C-type Y2O3, interstitial Co
functional: G0W0 from r2SCAN + r2SCAN relaxation energies
remark: a lower state may be missing; less sure for a partly filled d or f shell; a charge may not be stable; the carriers may be the host's own; the host's gap may be too narrow; not converged with the cell's size; not checked against measurements
E(-/2-) - E_VBM: 6.01 eV

interstitial O defect in the near-interface region of an Al2O3/4H-SiC(0001) stack, 0.4 Å into the amorphous Al2O3 from interface 2, the C face, (000-1), of 4H-SiC against Al2O3, bonded to 1 Al + 1 C at charge +1, bonded to 1 Al + 1 C at charge 0, Fermi level at the VBM of 4H-SiC, against O2 molecules
functional: HSE06
remark: one site in one model; not checked against measurements
E_f (q = +1): -1.43 eV
E_f (q = 0): -1.34 eV

gas-phase dissociative ionization e⁻ + ZrH(vinyl)3 → ZrH(vinyl)2 + C2H3⁺ + 2 e⁻
functional: r2SCAN-D4//ωB97X-D3(BJ)
remark: not checked against measurements
thermochemical threshold at 0 K: 11.99 eV

cubic Mo in No. 229, F_Mo–F_Mo pair (both F atoms off-center), 108-site supercell, 2.30 Å apart on lattice sites 3.15 Å apart, 2 shared host neighbours, one F beside 4 Mo, the other beside 5 Mo
functional: r²SCAN
relaxation volume difference ΔΩ_rel (pair minus sum of isolated defects): -0.6 Å³
maximum host-atom displacement: 0.11 Å
q_Bader(F): -0.78 e
d_min(F–Mo), lower of 2 distinct values: 2.14 Å
nearest-neighbor F–Mo distance (larger of 2 distinct values): 2.23 Å
off-centre shift Δr of F (min. of 2 unique values): 1.13 Å

w-AlN, Se-on-N substitution, charge 0, spin 1/2, about Cs symmetry, nucleus: Al with 3 N at 1.88 to 1.89 Å, 1 Se at 2.36 Å and 2 Al at 2.62 to 2.64 Å, with the most spin
functional: PBEsol on HSE06 geometries
remark: rough, as it's sensitive to the k-mesh
²⁷Al quadrupolar coupling constant: 5.54 MHz

atomic hydrogen incorporated interstitially just below the Si-terminated (021) facet of ZrSi2, axes c < a < b, the most weakly bound atom of an adsorbed layer of 9.8 H atoms/nm² (6 per cell), with the others left on the surface, most stable site up to 2.58 Å deep
functional: r2SCAN+rVV10 on rescaled rev-vdW-DF2 geometries
remark: the same calculation in rev-vdW-DF2 missed its lab check on pure metals
energy difference ΔE with respect to H at the surface adsorption site: 0.97 eV

H transfer from adsorbed CH3CH(CH3)NH2 to the Ni/Si-terminated NiSi(010) surface (unit cell with b < a < c) to give CH3CH(CH3)NH* and H*
functional: optB88-vdW//rev-vdW-DF2
remark: not checked against measurements
reaction energy E_rxn, non-interacting separate adsorbates: -0.35 eV

Zn substituting for Al at the Σ5 (310)[001] symmetric tilt grain boundary in L12 Al3Sc, substituting for Al 0.9 Å from the boundary plane, one solute atom per 1.06 nm²
functional: r²SCAN
remark: not checked against measurements
ΔE_seg from a substitutional site in bulk Al3Sc (negative = attractive): -0.27 eV

pristine (-111) facet of m-ZrO2, surface Zr atom (bonded to 6 O, and to I of the adsorbate; 1.4 Å below the adsorbate-free surface's top heavy atom; one of 4 alike) beside intact adsorbed HfI4, adsorption density 0.75 nm⁻²
functional: r2SCAN ΔSCF on r2SCAN+rVV10 geometries
remark: its lab check passed, but had no case like this; its calibration, in a metal, may not carry over; less sure for a transition metal in a compound
binding energy Eb of the zirconium 3d5/2 level with respect to the vacuum level of the surface without adsorbates (calibrated to one measured line): 186.52 eV

amorphous Ga-Zn-O with Ga:Zn = 1:1, O atom (neighbours Ga at 1.94 Å (which has 4 O), Zn at 2.01 Å (4 O), Zn at 2.04 Å (4 O), Ga at 2.14 Å (4 O); 2.61 Å from the defect) at an O vacancy (charge 0; the missing O was bonded to 3 Ga; nearest metals Ga at 1.6 Å, Ga at 1.7 Å, Ga at 2.4 Å, Zn at 3.0 Å and Zn at 3.4 Å)
functional: LAK on r2SCAN geometries
remark: such values missed their lab check; a learned potential made the glass
C_Q (e²qQ/h) of ¹⁷O: 1.44 MHz
quadrupole asymmetry parameter η: 0.32

cubic Mo3Al in No. 223, vacancy-assisted Os migration, Mo-site substitutional–vacancy pair, vacancy also on the Mo site
functional: optB86b-vdW on r2SCAN geometries
remark: not checked against measurements; an upper bound; activation energies built on it missed their lab check
energy barrier for migration parallel to [100]: 3.33 eV
upper limit on the migration energy for diffusion in all three dimensions: 3.37 eV
energy of the highest solute–vacancy exchange transition state above the lowest-energy solute–vacancy pair: 2.31 eV

•In≡P2O dangling bond with an added Cl, near the HfO2/InP(001) interface with In termination, depth 1.0 Å in InP from interface 2, between its lower cation-terminated (001) face and HfO2
functional: HSE06
remark: one site in one model; the passivant also bonds to other atoms
net magnetic moment (spin only) in charge state 0: 0.00 μB
Cl–In bond length, the shortest bond of the Cl atom, in charge state 0: 2.857 Å
q_IAO(Cl), charge state 0: -0.40 e